When the YWN2(001) surface (Pnma) (10.4 Å thick film) is calculated with vdW-DF, the calculated bandgap is 0.0 eV.
We ran HISS on the NaAg2Cl3(001) surface (I4/mmm) (16.4 Å thick film) and found that its calculated bandgap is 3.6 eV.
We ran hybrid DFT (HSE06) on the GaB2As2Sb(100) surface (Imm2) (5.3 Å thick film) (remark: doubtful) and found that its calculated bandgap is 0.2 eV.
When the Hf2Ni4ZnGa(11-20) surface (P-3m1) (10.1 Å thick film) is calculated with DFT (PBEsol), the calculated bandgap is 0.0 eV.
When N2S3Cl2 (P21) is calculated with HSE03, the calculated bandgap is 2.5 eV.
When SnSi2Ge3 (C2221) is calculated with rVV10 (remark: doubtful: the gap is so narrow that the bands may be crossed or inverted), the calculated bandgap is 0.0 eV.
We ran hybrid DFT (HSE06) on CoNiP (P4/nmm) and found that its calculated bandgap is 0.0 eV.
We ran r2SCAN+D3(BJ)-ATM on the SrRu2SiP(100) surface (I4mm) (4.1 Å thick film) and found that its calculated bandgap is 0.0 eV.
We ran TPSSh on GaAs (P4_2/mnm) and found that its calculated bandgap is 1.3 eV. Experiment gives GaAs (phase not stated) a band gap of 1.43 eV (E0 gap).
We ran HISS on RhPdAs (P4/nmm) and found that its calculated bandgap is 0.0 eV.
When the LuCuO2(11-20) surface (R-3m) (5.1 Å thick film) is calculated with hybrid DFT (HSE06), the calculated bandgap is 2.8 eV.
When the BaMnPtO6(11-20) surface (P312) (5.1 Å thick film) is calculated with PBEsol+DMFT, the calculated bandgap is 0.0 eV.
We ran hybrid DFT (HSE06) on the Ag2TeI4(100) surface (I4/m) (12.0 Å thick film) and found that its calculated bandgap is 1.8 eV.
When the (10-10) surface of Mg3PtGa3Ge2 (P-62m) (5.8 Å film) is calculated with hybrid DFT (HSE06), the calculated bandgap is 0.0 eV.
When Hf3ZrNi6 (Cm) is calculated with hybrid DFT (HSE06), the calculated bandgap is 0.0 eV.
We ran HSE12 on the (11-20) surface of In4AlN2As3 (R3m) (7.8 Å film) and found that its calculated bandgap is 1.2 eV.
When the Fe2PtAu(110) surface (P4/mmm) (5.7 Å thick film) is calculated with PBEsol+DMFT, the calculated bandgap is 0.0 eV.
When the vacancy-ordered double perovskite Cs2HfBr6(111) surface (6.2 Å thick film) is calculated with hybrid DFT (HSE06), the calculated bandgap is 4.7 eV.
We ran DFT (LDA) on the Au4In(100) surface (I4/m) (13.2 Å thick film) and found that its calculated bandgap is 0.0 eV.
We ran hybrid DFT (HSE06) on the (10-10) surface of CaScSe2 (R-3m) (4.5 Å film) and found that its calculated bandgap is 0.0 eV.
When the (100) surface of TiRhSi (Pnma) (6.2 Å film) is calculated with hybrid DFT (HSE06), the calculated bandgap is 0.0 eV.
We ran hybrid DFT (HSE06) on Ba3SrLa2O6 (C2) and found that its calculated bandgap is 0.0 eV.
When the (010) surface of Zr2NiSi2 (C2/m) (5.8 Å film) is calculated with EV93, the calculated bandgap is 0.0 eV.
We ran hybrid DFT (HSE06) on Sr4ZnIn3 (P4/mmm) and found that its calculated bandgap is 0.0 eV.